Computed values

compound; symmetry; functional; remark; result
Zn4SeS2Te; Cm; LDA; doubtful: it includes the strain energy of another functional's geometry; ΔE_f -0.64 eV per atom
cubic FeCrV2; Fm-3m; PBEsol; -; min. optical phonon freq. at Γ (imag. as negative) 251.3 cm⁻¹